Within WC, the (11-20) surface of MgCdZnTe3 in P3m1 (4.5 Å film) (remark: doubtful: it includes the strain energy of another functional's geometry) is found to have an E$_{surf}$ of 0.29 J m-2.

Ga$_4$AlIn$_3$N$_8$ in R$\bar{3}$m was studied in DFT (PBE) (remark: doubtful: the cell and its end members may not have kept one structure), where its E$_{mix}$ (ref. GaInN$_2$ and GaAlN$_2$, both R$\bar{3}$m) equals 54.51 meV atom⁻¹.

Co substituting for Cu in NiAs-type SnCu in P63/mmc (1 in 16) was studied in DFT (PBE) (remark: doubtful: it includes the strain energy of another functional's geometry), where its substitution energy E$_{sub}$ equals 0.22 eV.

The (110) surface of Fe$_2$CoNi in P4/mmm (8.2 Å film) was studied in DFT-LDA (remark: doubtful: it includes the strain energy of another functional's geometry), where its E$_{surf}$ equals 2.69 J m-2.